Computed values

When a (100)-oriented Cs2HgClBr3 surface (Immm) (film thickness 13.6 Å) is calculated with DFT-PBEsol, the surface energy is 0.14 J m-2. When a neutral vanadium antisite on the Al site in Zr-V-Al compound Zr2V3Al (R-3m) (24-atom supercell) is calculated with HSEsol, the DOS near E_F (about ±0.4 eV) is 1.016 states/eV per atom. We ran OFR2 on the La-Pd-Sn compound La3Pd2Sn4 (C2/m) (remark: doubtful: it includes the strain energy of another functional's geometry) and found that its E_form is -0.88 eV/atom. We ran DFT-r2SCAN on the (10-10) surface of TlNO2 (P3121) (6.4 Å film) and found that its E_vac − E_VBM is 5.42 eV. When a neutral Se antisite on the S site (Se_S) (site 3 of 3) in W3MoS6Se2 (P-6m2) (36-atom supercell) is calculated with rVV10, the calculated HOMO-LUMO energy gap ΔE_HL is 0.193 eV. We ran PBE0 on a neutral H vacancy (site 3 of 3) in LiH3NI (P21) (24-atom cell) (remark: doubtful) and found that its calculated largest spacing between adjacent energy levels near the Fermi level is 3.341 eV. We ran r2SCAN+D3(BJ)-ATM on the (001) surface plane of Ba2CuO4 (barium copper oxide) (I4/mmm) (film thickness 12.8 Å) and found that its surface energy is 0.52 J m-2. We ran HISS on Sc5S2 (scandium sulfide) (C2/c) and found that its DOS near E_F (about ±0.4 eV) is 0.581 states/eV per atom.